Computed values

Calculations on triclinic Ba$_{3}$Np$_{2}$O$_{4}$N$_{3}$ (#2) with r2SCAN yield a mean atoms-in-molecules (AIM) basin volume for Ba of 24.8 Å³, a mean atoms-in-molecules (AIM) basin volume for Np of 14.9 Å³, a mean atoms-in-molecules (AIM) basin volume for O of 15.4 Å³ and a mean atoms-in-molecules (AIM) basin volume for N of 14.7 Å³.